Simulation summary

Task: estimate the RPBE result for O trapped at a vacancy in Ni [Fm-3m] (ferromagnetic, O next to 4 Ni).
Answer: shortest oxygen-nickel distance 1.97 Å and O–vacancy distance (vacancy on the nearest ideal Ni site) 0.95 Å

Q: What does DFT-r2SCAN give for Pb at the Σ9 symmetric tilt grain boundary with [1-10] tilt axis and (221) habit plane in fcc Cu (most stable solute configuration, Γ = 1/0.77 atoms/nm²)?
A: The closest Pb-Cu separation at the solute atom is 2.49 Å, the Pb solute charge from Bader analysis is 0.22 e and the Voronoi atomic volume of segregated Pb is 14.8 Å^3.

Q: What does ωB97M-V//ωB97X-D3(BJ) give for the dissociation of gaseous Ni(NH3) into Ni and NH3 (remark: not checked against measurements; a ground state's spin is unsure; spin-contaminated)?
A: The dissociation energy at 0 K is 0.71 eV.

Q: What does r²SCAN+rVV10 give for one Co atom on a perfect InSe monolayer without a substrate (as adsorbed)?
A: The Bader charge on the Co atom is 0.24 e, the Hirshfeld spin moment of Co is 1.34 μ_B, the M_tot is 1 μ_B, the distance of closest approach between Co and Se atoms is 2.34 Å and the distance of closest approach between Co and In atoms is 2.50 Å.

Q: What does HSE06 on r²SCAN geometries give for an O atom (bonded to 3 Zn; 3.56 Å from the defect) at interstitial H (charge -1; as H on metal; nearest metals Zn at 1.7 Å, Zn at 1.7 Å, Zn at 2.9 Å, Ga at 3.0 Å and Zn at 3.3 Å) in amorphous mixed oxide of indium, gallium and zinc in the atomic proportions 1:3:6 (remark: such values missed their lab check; a learned potential made the glass; usually not the lowest form at this charge; includes a lasting rearrangement of the glass; the sign means little, as η is near 1)?
A: The oxygen-17 quadrupolar coupling C_Q is 4.30 MHz.

Q: What does DFT-r2SCAN give for Ba2MgIr4Ge4 [Cmcm] (r2SCAN-relaxed structure, b < a < c)?
A: The v_F (Fermi-surface average) is 3.40 ×10⁵ m/s.

Task: estimate the HSE06 ΔSCF on r²SCAN geometries result for an In atom (neighbours O at 2.08, 2.11, 2.21, 2.23 and 2.43 Å; H at 1.87 Å; nearest metal In at 3.11 Å; 1.87 Å from the defect) at interstitial H (charge -1; as H on metal; nearest metals In at 1.9 Å, In at 2.2 Å, In at 2.6 Å, In at 3.2 Å and In at 3.3 Å) in amorphous mixed oxide of indium, gallium and zinc in the atomic proportions 10:1:1 (remark: not checked against measurements; a learned potential made the glass; usually not the lowest form at this charge; without the cell's charged background, about 0.2 eV higher per unit of positive charge).
Answer: In 3d core-level binding energy shift relative to the In average in the defect-free film -0.19 eV

Q: What does PBEsol + Landauer transport give for the bcc Mo Σ3(110) twist GB with Sn solute (taking the place of molybdenum atoms, 2.37 solute atoms per square nanometre) (remark: the same calculation in r2SCAN missed its lab check on pure metals' clean boundaries; may not be converged)?
A: The increase in resistance-area product over the clean boundary is 0.236 fΩ m², the resistance–area product (RA) is 0.977 fΩ m², the mean reflection coefficient for electrons is 53.9 % and the Landauer conductance divided by cross-sectional area is 0.5519 ×10¹⁵ S/m².

Q: What does ωB97M-V//ωB97X-D3(BJ) give for gaseous AlH2(NHtBu) (name: (tert-butylamido)dihydridoaluminium) (remark: not checked against measurements)?
A: The adiabatic ionisation energy is 8.33 eV.

Task: estimate the r²SCAN on HSE06 geometries result for Co on Hf's site in monoclinic HfO2 [P21/c] (charge 0, spin 5/2, about C1 symmetry, nucleus: O with 1 Co at 2.11 Å and 3 Hf at 2.14 to 2.26 Å, 2.11 Å from the atom with the most spin) (remark: a lower, rearranged state exists; in a test radical the isotropic part was over 25% off the all-electron value).
Answer: Fermi contact hyperfine coupling a_iso of ¹⁷O -10.3 MHz and anisotropic ¹⁷O hyperfine coupling constant b (A∥ = a + 2b) -3.59 MHz

Task: estimate the transition-state theory on PBE0-D3(BJ) on r²SCAN+rVV10 geometries result for one H2 molecule in vitreous TiSi2O6 (remark: not checked against measurements; a learned potential made the glass; uncertain by an order of magnitude or more; a real film may be far more permeable).
Answer: median log10 gas permeability over 5 cells (mol·m⁻¹·s⁻¹·Pa⁻¹, dilute limit, 25 °C) -19.8, median log10 gas permeability over 5 cells (mol·m⁻¹·s⁻¹·Pa⁻¹, dilute limit, 200 °C) -17.3, median log10 gas permeability over 5 cells (mol·m⁻¹·s⁻¹·Pa⁻¹, dilute limit, 400 °C) -16.0 and median log10 gas permeability over 5 cells (mol·m⁻¹·s⁻¹·Pa⁻¹, dilute limit, 900 °C) -14.6

Task: estimate the r²SCAN+rVV10 result for tetragonal (P42/nmc) ZrO2 with In on 12.5% of the cation sites and compensating vacancies on 3.12% of the O sites (stress-free, one quasi-random Zr28In4O62 cell).
Answer: calculated density 6.187 g/cm^3 and effective phonon frequency of the polar modes 213 cm-1

Task: estimate the RPBE//rev-vdW-DF2 result for *BH2Cl → *BH2 + *Cl over Ru(0001).
Answer: reaction barrier measured from the adsorbed reactant 0.36 eV and apparent activation barrier, referenced to the gas-phase reactant -1.42 eV

Task: estimate the ωB97X-D3(BJ) result for the gas-phase reaction HfCpCl3 + SiH3OH → Hf(OSiH3)CpCl2 + HCl (second reactant: a molecular model of a lone silanol, in its smallest model; surface modeled: silica).
Answer: Hf-O distance (new bond, first product) 1.93 Å, Mayer bond order (MBO) of the newly formed Hf–O bond in the first product 1.04, Hirshfeld charge q(Hf) in the first product 0.64 e, new H–Cl bond length in the second product 1.28 Å and Mayer bond order between the newly bonded H and Cl atoms in the second product 0.99

Task: estimate the B3LYP-D4/C-PCM with no outer waters result for [Zr(O2)2(H2O)4] (solvent: water) (distorted dodecahedral, singlet, ligand bound by 4 O; ligand, in any protonation state: peroxide).
Answer: min. Zr–O bond length (ligand O) 2.053 Å, longest bond length from Zr to the ligand's O 2.061 Å, shortest Zr–OH2 bond length 2.331 Å and largest Zr–O_w bond distance 2.357 Å

Task: estimate the scalar-relativistic r²SCAN result for a free pair of neutral beryllium and silicon atoms (state: lowest found, ratio: interaction energy / unscreened nuclear repulsion energy) (remark: not checked against measurements).
Answer: Coulomb screening function at an internuclear distance of 1.2 Å 0.0162, Coulomb screening function at an internuclear distance of 1.3 Å 0.0115, Coulomb screening function at an internuclear distance of 1.4 Å 0.00763, Coulomb screening function at an internuclear distance of 1.5 Å 0.00402, Coulomb screening function at an internuclear distance of 1.6 Å 0.00106 and Coulomb screening function at an internuclear distance of 1.8 Å -0.00273

Q: What does harmonic transition-state theory on rev-vdW-DF2 give for the reaction C5H6* → C5H5* + H* on the Si-terminated TaSi2(10-12) surface (remark: this method missed its lab check on barriers; a much lower path may exist)?
A: The 200 °C forward rate constant, log10(k/s⁻¹) is 3.5, the 300 °C forward rate constant, log10(k/s⁻¹) is 5.3, the 400 °C forward rate constant, log10(k/s⁻¹) is 6.6, the log10 of the reverse rate constant in s⁻¹ at 300 °C, per site at unit coverages is 4.4 and the log10 γ at 300 °C, γ = reaction probability per gas-surface collision is -2.2.

Task: estimate the B2GP-PLYP-D3(BJ)//ωB97X-D3(BJ) result for the gas-phase dissociative electron attachment e⁻ + InHEt → InEt + H⁻ (remark: not checked against measurements).
Answer: minimum energy thermochemically required for the reaction at 0 K 0.79 eV

Task: estimate the PBE0-D3(BJ)/SMD//B3LYP-D4 with 12 explicit outer waters result for the aqueous equilibrium [MoOF3(OH)(H2O)] ⇌ [MoO2F3(H2O)]⁻ + H⁺ (remark: the same calculation in ωB97M-V/SMD missed its lab check; the method's mean absolute error on like measurements is 2.2 log units; a species often fell apart among outer waters).
Answer: acid dissociation exponent at 25 °C -8.7

Task: estimate the DFT (LDA) result for a (001) superlattice of rutile TiO2 and HfO2 (1 and 1 cation planes in turn, stress-free, space group Cmm2, the ideal rutile cell's axes a ≤ b) (remark: not checked against measurements; undoped rutile TiO2 comes out much too soft).
Answer: average polar shift of Ti in the a direction 0.000 Å, mean Ti polar displacement along the b axis 0.000 Å and average polar displacement of Ti along c 0.195 Å

Q: What does DFT (LDA) give for yttrium-doped wurtzite AlN (16.7% of cation sites) ((0001) film biaxially strained by +1%, one Al40Y8N48 SQS, P reversal in 48 f.u., lowest path found, path unconstrained) (remark: not checked against measurements)?
A: The ferroelectric switching barrier is 62.8 meV per formula unit.

Q: What does ωB97M-V//ωB97X-D3(BJ) give for the gas-phase dissociation CF2ClCF2Cl⁺ (much stretched) → CF2ClCF2⁺ + Cl (parent molecule: 1,2-dichlorotetrafluoroethane) (remark: not checked against measurements; DFT may falsely share the charge between the ion's pieces)?
A: The ΔE_diss(0 K) is 1.03 eV.

Task: estimate the HSE06 ΔSCF on r²SCAN+rVV10 geometries result for an N atom (bonded to 2 C and Zr) of intact adsorbed ZrCp(NMe2)3 on clean amorphous InGaZnO4 surface (adsorbate coverage of 0.86 per nm²) (remark: not checked against measurements; one small patch, and a learned potential made the glass; at best metastable, as a reacted form is lower).
Answer: N 1s core-level shift relative to N bonded to 2 C and Zr in gas-phase ZrCp(NMe2)3 0.47 eV

Task: estimate the DFT-r2SCAN result for an O atom (neighbours Ga at 1.79 Å (which has 4 O), Zn at 1.93 Å (3 O), Zn at 1.96 Å (4 O); 3.35 Å from the defect) at an O vacancy (charge +1; the missing O was bonded to 4 Zn; nearest metals Zn at 1.9 Å, Zn at 1.9 Å, Zn at 2.1 Å, Zn at 2.8 Å and Ga at 3.3 Å) in non-crystalline Ga-Zn oxide of metal composition Ga:Zn = 1:1 (remark: a learned potential made the glass; this form is never the stable one in HSE06).
Answer: s-like net spin within the atom's PAW radius 0.005 electrons and p-projected spin density integrated over the atomic PAW sphere 0.050 electrons